{"formula": "Ru (0001) on top of calcite-type MgCO3 (10−14)", "xc": "r2SCAN+rVV10", "spacing [Å]": 2.30}
{"formula": "Nb (110) on top of rock salt-type MgO (001)", "xc": "r2SCAN+rVV10", "spacing [Å]": 2.58}
{"formula": "Rh (001) on top of cubic perovskite-type KTaO3 (110)", "xc": "r2SCAN+rVV10", "spacing [Å]": 1.56}
{"formula": "Tl (0001) on top of rock salt-type NaCl (110)", "xc": "r2SCAN+rVV10", "spacing [Å]": 3.15}
{"formula": "Au(001) on NbN(110) (rock salt structure)", "xc": "r2SCAN+rVV10", "spacing [Å]": 2.01}
{"formula": "TiN(001) on ZrO2(210) (polar orthorhombic hafnia structure)", "xc": "r2SCAN+rVV10", "spacing [Å]": 1.97}
{"formula": "CuPd (110) on top of calcite-type CaCO3 (10−14)", "xc": "r2SCAN+rVV10", "spacing [Å]": 2.32}
{"formula": "Pb (111) on top of orthorhombic perovskite-type SrHfO3 (001)", "xc": "r2SCAN+rVV10", "spacing [Å]": 2.53}